- monoclinic Al2BrClSSe (space group Pm, monoclinic), superlattice, 2/2 stacking: HSE06+D3 mean nearest-neighbour distance of Cl 2.077 angstrom, mean nearest-neighbour distance of Br 2.231 angstrom